| Formula | Space group | System | observed | Functional | Remark | Specific surface energy [J/m2] |
|---|---|---|---|---|---|---|
| hcp rhodium | - | (11-20) facet, 9.5-Å-thick slab | - | GGA-PBE | - | 2.42 |
| CaSn | Cmcm | (010) surface, 11.3 Å film | - | GGA-PBEsol | doubtful: it includes the strain energy of another functional's geometry | 0.46 |
| In3GaAs2Sb2 | Cm | (010) surface, 6.6 Å film | - | GGA-PBEsol | - | 0.53 |
| body-centered cubic niobium | - | (110) facet, 4.7-Å-thick slab | Nb (Im-3m): mean surface energy 2.21 J/m² (at melting point, in vacuum, zero creep) | GGA-PBEsol | doubtful: it includes the strain energy of another functional's geometry | 2.33 |
| dimanganese antimonide | P4/nmm | (100) facet, 7.7-Å-thick slab | - | PET-OMat-S (machine-learned potential) | not the ground state | 1.01 |
| zinc-blende gallium antimonide | F-43m | (110) facet, 4.3-Å-thick slab | - | GGA-PBE | doubtful: it includes the strain energy of another functional's geometry | 0.38 |
| GeSiO4 | P21/c | (010) facet, 6.6-Å-thick slab | - | revPBE+D3 | doubtful: it includes the strain energy of another functional's geometry | 1.31 |
| In4AlP2As3 | R3m | (11-20) facet, 4.2-Å-thick slab | - | PET-OMat-S (machine-learned potential) | - | 0.40 |
| B2NP | R3m | (11-20) facet, 5.8-Å-thick slab | - | DFT-LDA | doubtful: it includes the strain energy of another functional's geometry | 0.36 |
| tetragonal zirconia | - | (100) facet, 7.2-Å-thick slab | ZrO2 (tetragonal, P42/nmc): mean surface energy 0.9 J/m² (powder, nanostructure, surface enthalpy, nanocrystalline, area from XRD crystallite size, oxide melt solution calorimetry) | PW91 | doubtful: it includes the strain energy of another functional's geometry | 1.02 |
| TiTaSi4 | P21/m | (010) facet, 7.1-Å-thick slab | - | PET-OMAD-S (machine-learned potential) | - | 1.73 |
| NbAl12 | Im-3 | (001) facet, 7.6-Å-thick slab | - | GGA-PBEsol | - | 1.17 |